* CH3CHCH2 on the Si/Ti-terminated C54 TiSi2(131) surface (a < b < c setting): r2SCAN+rVV10//rev-vdW-DF2 (remark: the same calculation in rev-vdW-DF2 missed its lab check on binding energies) harmonic free energy of adsorption at 10 Pa (200 °C) -0.07 eV, harmonic free energy of adsorption at 10 Pa (300 °C) 0.22 eV, harmonic free energy of adsorption at 10 Pa (400 °C) 0.50 eV
* Al(CH3)Cl2 on η2-CuAl(001), Al/Cu termination, axes chosen so that b < c < a: rev-vdW-DF2 (remark: this method missed its lab check on binding energies) harmonic free energy of adsorption at 10 Pa (200 °C) -0.72 eV, harmonic free energy of adsorption at 10 Pa (300 °C) -0.46 eV, harmonic free energy of adsorption at 10 Pa (400 °C) -0.20 eV
* SiCl3N(CH3)2 adsorbed on Si/Ti-terminated Ti5Si3(0001): optB88-vdW//rev-vdW-DF2 (remark: the same calculation in rev-vdW-DF2 missed its lab check on binding energies; the program warned about an electronic state; some starts fell apart, so it may be short-lived) harmonic free energy of adsorption at 10 Pa (200 °C) 0.31 eV, harmonic free energy of adsorption at 10 Pa (300 °C) 0.61 eV, harmonic free energy of adsorption at 10 Pa (400 °C) 0.90 eV
* Ru(Me-amd)2(CO)2 adsorbed on Ru(0001), Me-amd: N,N'-dimethylacetamidinate: r2SCAN+rVV10//rev-vdW-DF2 (remark: the same calculation in rev-vdW-DF2 missed its lab check on binding energies) harmonic free energy of adsorption at 10 Pa (200 °C) -3.53 eV, harmonic free energy of adsorption at 10 Pa (300 °C) -3.10 eV, harmonic free energy of adsorption at 10 Pa (400 °C) -2.68 eV
* SiBr2 surface species on ScSi(010) with Sc and Si in the topmost layer (axis lengths c < a < b): rev-vdW-DF2 (remark: this method missed its lab check on binding energies) harmonic free energy of adsorption at 10 Pa (200 °C) -2.13 eV, harmonic free energy of adsorption at 10 Pa (300 °C) -1.88 eV, harmonic free energy of adsorption at 10 Pa (400 °C) -1.63 eV
* SiCl3OC(CH3)(CHC(CH3)(O)) adsorbed on Ni/Si-terminated NiSi(010) (axes b < a < c): optB88-vdW//rev-vdW-DF2 (remark: the same calculation in rev-vdW-DF2 missed its lab check on binding energies; a lower, chelated state may have been missed) harmonic free energy of adsorption at 10 Pa (200 °C) -0.92 eV, harmonic free energy of adsorption at 10 Pa (300 °C) -0.59 eV, harmonic free energy of adsorption at 10 Pa (400 °C) -0.26 eV
* H2O on the Al-terminated (110) surface of D0₂₃ ZrAl3: optB88-vdW//rev-vdW-DF2 (remark: the same calculation in rev-vdW-DF2 missed its lab check on binding energies) harmonic free energy of adsorption at 10 Pa (200 °C) 0.50 eV, harmonic free energy of adsorption at 10 Pa (300 °C) 0.71 eV, harmonic free energy of adsorption at 10 Pa (400 °C) 0.92 eV
* AlI3(ads) on Ni2Al3(10-11) with Al termination: r2SCAN+rVV10//rev-vdW-DF2 (remark: the same calculation in rev-vdW-DF2 missed its lab check on binding energies; some starts fell apart, so it may be short-lived) harmonic free energy of adsorption at 10 Pa (200 °C) -1.67 eV, harmonic free energy of adsorption at 10 Pa (300 °C) -1.40 eV, harmonic free energy of adsorption at 10 Pa (400 °C) -1.14 eV
* SiF2I2 adsorbed on Mo/Si-terminated tetragonal MoSi2(110): r2SCAN+rVV10//rev-vdW-DF2 (remark: the same calculation in rev-vdW-DF2 missed its lab check on binding energies) harmonic free energy of adsorption at 10 Pa (200 °C) -0.78 eV, harmonic free energy of adsorption at 10 Pa (300 °C) -0.52 eV, harmonic free energy of adsorption at 10 Pa (400 °C) -0.26 eV
* SiBr3I adsorbed on Si-terminated HfSi(210) (axes b < c < a): rev-vdW-DF2 (remark: this method missed its lab check on binding energies; an adsorbate has partly split; a pose with a barely broken bond is lower; some starts fell apart, so it may be short-lived) harmonic free energy of adsorption at 10 Pa (200 °C) -1.28 eV, harmonic free energy of adsorption at 10 Pa (300 °C) -1.03 eV, harmonic free energy of adsorption at 10 Pa (400 °C) -0.79 eV
* MoO2(acac)2 adsorbed on Mo(321), acac: acetylacetonate: RPBE//rev-vdW-DF2 (remark: the same calculation in rev-vdW-DF2 missed its lab check on binding energies; some starts fell apart, so it may be short-lived) harmonic free energy of adsorption at 10 Pa (200 °C) -1.92 eV, harmonic free energy of adsorption at 10 Pa (300 °C) -1.55 eV, harmonic free energy of adsorption at 10 Pa (400 °C) -1.19 eV
* CHCCHCO on the (100) surface of rhodium: rev-vdW-DF2 (remark: this method missed its lab check on binding energies) harmonic free energy of adsorption at 10 Pa (200 °C) -3.06 eV, harmonic free energy of adsorption at 10 Pa (300 °C) -2.76 eV, harmonic free energy of adsorption at 10 Pa (400 °C) -2.45 eV